crystal, space group, case, method, result
tetragonal NbMoO₄, I-4m2, -, rMS-RPBEl, calculated VBM–CBM gap 0.00 eV
Hf4C2SbTe, P-6m2, "Si substituting for C, 1 in 8", PBEsol, substitution energy E_sub 1.78 eV